{"compound": "β-Si3N4(0001) surface with 6.0 NH2 and 6.0 NH groups per nm²", "system": "etch step (*N)2(*NH)Si(NH2) + HCl(g) + H2O(g) → (*N)2(*NH)SiCl + H2O(g) + NH3(g) (HCl replacing NH2, with H2O as the proton's relay), 1.50 nm² supercell", "method": "HSE06-D3(BJ)//r2SCAN+rVV10", "remark": "not checked against measurements; a proton is already shared or passed in the adsorbed state", "total adsorption energy of both molecules before reaction, negative if bound [eV]": -1.78}
{"compound": "α-cristobalite SiO2(101) surface with 4.9 single silanols/nm²", "system": "etch step (*O)3SiCl + HCl(g) + H2O(g) → (*O)2SiCl2 + *OH + H2O(g) (HCl breaking the Si-O back bond, with H2O as the proton's relay), cell area 1.63 nm²", "method": "HSE06-D3(BJ)//r2SCAN+rVV10 with a ωB97M-V cluster correction", "remark": "not checked against measurements; a proton is already shared or passed in the adsorbed state", "total adsorption energy of the two co-adsorbed reactants (negative for exothermic adsorption) [eV]": -1.27}
{"compound": "(2×1)-reconstructed Si(100) surface with one NH2/H pair on every dimer and all NH2 on the same side of the row", "system": "etch step (*Si)2(*SiH)Si(NH2) + HF(g) + HF(g) → (*Si)2(*SiH)SiF + HF(g) + NH3(g) (HF replacing NH2, with a second HF as the proton's relay), cell area 1.18 nm²", "method": "RPBE//r2SCAN+rVV10", "remark": "not checked against measurements", "total adsorption energy of the two co-adsorbed reactants (negative for exothermic adsorption) [eV]": -0.94, "relative energy of the separated products (separated reactants = 0) [eV]": -0.91, "reaction energy from separated reactants to adsorbed products [eV]": -0.71, "ΔE_des for removal of both gas-phase products [eV]": -0.20}
{"compound": "(100)-oriented Si0.5Ge0.5 with every surface dimer passivated as Si–OH and Ge–H, on alternate sides of the dimer row", "system": "etch step (*Ge)2(*GeH)Si(OH) + HF(g) + HF(g) → (*Ge)(*GeH)SiF(OH) + *GeH + HF(g) (HF breaking the Si-Ge back bond, with a second HF as the proton's relay), cleavage of the 2.39 Å bond of the Si initially coordinated by O at 1.66 Å and Ge at 2.39, 2.39 and 2.46 Å, cell area 1.22 nm²", "method": "HSE06-D3(BJ)//r2SCAN+rVV10", "remark": "not checked against measurements; one random arrangement of the alloy", "total adsorption energy of the two co-adsorbed reactants (negative for exothermic adsorption) [eV]": -1.29, "relative energy of the separated products (separated reactants = 0) [eV]": -0.52, "reaction energy E_rxn (separated reactants to separated products, best of the sites sampled) [eV]": -0.68, "reaction energy from separated reactants to adsorbed products [eV]": -0.82}